Computed values

Br3 Cl1 Ge4 O4 Zn2 [P1] by r2SCAN+rVV10 -> atomic volume 18 Å³ per atom
Ru2 Si1 Ti1 [Fm-3m] by r2SCAN+SOC -> atomic volume 13 Å³ per atom
As1 P1 Sb1 Y3 [C2/m] by r2SCAN meta-GGA -> atomic volume 26 Å³ per atom
Bi3SbSe2Te4 [Pm] by rev-vdW-DF2 -> atomic volume 32 Å³ per atom
Y2GeCl2 [P-3m1] by r2SCAN+rVV10 -> atomic volume 26 Å³ per atom
Ga2 La2 Zn1 [C2/m] by SevenNet-0 (machine-learned potential) -> atomic volume 26 Å³ per atom
Ca2 Li1 Na1 Sn2 Tl2 [P-4m2] by r2SCAN meta-GGA -> atomic volume 27 Å³ per atom
Rh1 Sc3 Si2 Y3 [P-62m] by PET-OMAD-S (machine-learned potential) -> atomic volume 22 Å³ per atom
AgCuIn2Te4 [I-42m] by HSE06 hybrid DFT -> atomic volume 32 Å³ per atom
FeRh2Ge [I4/mmm] by r2SCAN meta-GGA -> atomic volume 13 Å³ per atom
B8P2As2Bi3Sb [Pm] by r2SCAN meta-GGA -> atomic volume 16 Å³ per atom
Al3 Ir2 Pd1 Zr3 [P-62m] by r2SCAN meta-GGA -> atomic volume 17 Å³ per atom
Al2GaTe3 [C2/m] by PET-OMat-S (machine-learned potential) -> atomic volume 26 Å³ per atom
Au2 Pd3 Pt1 Zn2 [I4mm] by GGA-PBEsol -> atomic volume 15 Å³ per atom
Sn4Se5 [I4/m] by r2SCAN meta-GGA -> atomic volume 28 Å³ per atom
CsRb4F5 [C2/m] by GGA-PBEsol -> atomic volume 23 Å³ per atom
Ag1 Cs1 S2 Zn1 [Cmme] by GGA-PBEsol -> atomic volume 25 Å³ per atom
Au6 Bi1 Sn3 [Cmc2_1] by GGA-PBEsol -> atomic volume 22 Å³ per atom
Ag2 Cd1 S3 Si1 Te1 [Cm] by HSE06 hybrid DFT -> atomic volume 25 Å³ per atom
Cu1 Ni1 [Pnma] by GGA-PBEsol -> atomic volume 11 Å³ per atom
S1 Se1 Sn1 Sr1 [Cm] by HSE06 hybrid DFT -> atomic volume 28 Å³ per atom
Al1 C1 Sc2 Zr1 [P4/mmm] by GAM -> atomic volume 18 Å³ per atom
Ag1 Hf1 Sc1 [Pnma] by PET-OMAD-S (machine-learned potential) -> atomic volume 20 Å³ per atom
F1 H4 Na5 [C2/m] by HSE06 hybrid DFT -> atomic volume 14 Å³ per atom